First-principles data

formula  symmetry  system  method  remark  result
Cu3 Mg1 Ni2(0001) surface  R-3m, No. 166  18.8 Å film  DFT (r2SCAN)  doubtful  D(E) averaged from about 0.2 eV below to about 0.2 eV above E_F 0.670 states/eV per atom
C4 Ce2 F1 Li3 O12  P63/mmc, No. 194  -  DFT-PBEsol  -  electron spin polarization in an energy window around E_F 92.24 %; maximum local spin moment 0.914 Bohr magnetons
Hf2 O12 Y4 Zr1  P1, No. 1  -  DFT (r2SCAN)  doubtful  electron effective mass 1.92 m0
Ag3 Cd2 Cu1 Se8 Sn2  C2, No. 5  -  PET-OMat-S (machine-learned potential)  -  transverse wave speed c_T in a polycrystalline solid 1.660 km s⁻¹; Debye temperature derived from elastic moduli 183.1 K
AcLaS4  Cm  (010) surface, 12.9 Å film  vdW-DF-cx  -  conduction band minimum below the vacuum level 2.9 eV
BaIrCu  C2/m  (100) surface, 5.3 Å film  DFT-PBEsol  -  surface energy 0.6 J m-2
CaYS2  P4/mmm  -  DFT (r2SCAN)  -  cell volume per atom 22 Å³ per atom
Mo2 Si10 Ta1 W2  I4/mmm, No. 139  -  hybrid DFT (HSE06)  -  D(E) averaged from about 0.4 eV below to about 0.4 eV above E_F 0.125 states/eV per atom
Mn2GeBr6  C2/m  sheet, 2 layers  vdW-DF-C09  -  calculated electronic band gap 1.5 eV
YAuSi  P63/mmc  Ga substituting for Si, 1 in 8  TM  -  D(E) averaged from about 0.4 eV below to about 0.4 eV above E_F 0.473 states/eV per atom
Ag1 Ga1 Sr2  Amm2, No. 38  -  MS0  doubtful: it includes the strain energy of another functional's geometry  E_form -0.3 eV per atom
Hf2 Sc1 Si2  P4/mbm, No. 127  Sn_Si defect, 1 in 12  DFT (r2SCAN)  -  cell parameter a 7.074 Å; c-axis length 3.712 Å; average nearest-neighbor distance at the 9-coordinate dopant site 2.857 Å; atomic volume change ΔΩ/Ω_0 1.925 %
Cu1 Hf1 Ti1(110) surface  P4/nmm, No. 129  6.5 Å film  DFT-PBEsol  -  D(E) averaged from about 0.2 eV below to about 0.2 eV above E_F 1.408 states/eV per atom
Co1 Ru1 Ta1  P63/mmc, No. 194  -  DFT-PBEsol  without LO-TO splitting  highest-frequency Γ mode without LO–TO splitting 268 cm-1
Br4 I2 K2 Ti1(001) surface  C2/m, No. 12  18.7 Å film  DFT-PBEsol  -  E_vac − E_VBM 6.0 eV
Pt4 Se10 Ti1  P-3m1, No. 164  Al_Pt defect (site 1 of 2), 1 in 12  PET-OMAD-S (machine-learned potential)  doubtful: it includes the strain energy of another functional's geometry  ΔE_sub -0.9 eV
Cl2 I2 In2 Rb1 Tl1  P2/m, No. 10  -  hybrid DFT (HSE06)  doubtful  hole conductivity effective mass (directional harmonic mean) 0.407 m0
Ge2 N1 Y4  I4/mmm, No. 139  -  SevenNet-0 (machine-learned potential)  -  E_form -1.1 eV per atom
Bi2 Cd1 Hf2 Mg1  Cmcm, No. 63  -  DFT (r2SCAN)  -  mass per unit volume 10.31 g cm⁻³; average nearest-neighbor distance 3.046 Å; c-axis length 6.269 Å; average distance from Mg to its 9 nearest neighbors 3.134 Å; average distance from Cd to its 9 nearest neighbors 3.108 Å
Ni2 O8 Sr1 V2  R-3, No. 148  S_O defect (4-fold site), 1 in 32  DFT (r2SCAN)  -  total magnetization of the cell 0.000 Bohr magnetons; maximum local spin moment 1.630 Bohr magnetons
Ag2 As2 Si1(110) surface  I-42d, No. 122  14.4 Å film  DFT (r2SCAN)  -  surface energy 0.5 J m-2
Fe2 O7 P1 V1  -  (010) slab, about 8 Å thick ({11-20} on the underlying hexagonal axes), with S for the outermost O  HISS  -  conduction band minimum below the vacuum level 5.0 eV
K1 S2 Ti1  R3m, No. 160  -  hybrid DFT (HSE06)  -  D(E) averaged from about 0.2 eV below to about 0.2 eV above E_F 0.568 states/eV per atom; average Fermi velocity 3.597 10⁵ m/s
F3 Ga1  -  (10-10) slab, about 7 Å thick, with Cl for the outermost F  DFT-PBEsol  -  E_vac − E_VBM 8.7 eV
Al2 Ga1 O6 Sc1(10-10) surface  P-3m1, No. 164  8.2 Å film  DFT (r2SCAN)  -  calculated electronic band gap 3.0 eV
In3Al2Sb5  Imm2  (100) surface, 9.0 Å film  DFT-PBEsol  -  E_vac − E_VBM 4.7 eV
Br2 Fe1 H4 O2  C2/m, No. 12  Cr_Fe defect, 1 in 5  r2SCAN+rVV10  doubtful: the run may have ended in a false, metastable or unconverged electronic or spin state  ΔE_sub -0.8 eV
Br1 I1 K2 O6  R3m, No. 160  -  HSE06@PBE  -  calculated electronic band gap 4.3 eV
Al4 Ta2 Zr1  I4/mmm, No. 139  -  r2SCAN+SOC  -  E_form -0.4 eV per atom
Al1 Ga1 N1 P1(110) surface  Pmc21, No. 26  15.2 Å film  MACE-MPA-0 (machine-learned potential)  -  surface energy 0.7 J m-2
Pt5 S4 Se3 Te3  P1, No. 1  neutral S_Se defect (site 3 of 3), 30-atom cell, from the pure elements  PET-MAD-S 1.6 (machine-learned potential)  doubtful: it includes the strain energy of another functional's geometry  defect formation energy 0.0 eV
Cs1 F6 Ge1 Li1  C2, No. 5  -  hybrid DFT (HSE06)  -  50th-percentile optical transition energy 16.66 eV